First-principles data

Formula; Space group; System; Functional; Result
rhombohedral rubidium molybdenum bromide (RbMoBr₆); R3̄m, rhombohedral; -; MS0; net magnetic moment 0.12 μB/atom
tetragonal barium hafnium oxide (Ba₂HfO₄); I4/mmm, tetragonal; -0.5% biaxial strain in the (110) plane; MACE-MPA-0 (machine-learned potential); "energy relative to the unstrained cell 0.592 meV/atom; mean in-plane stress, positive in tension -1.127 GPa"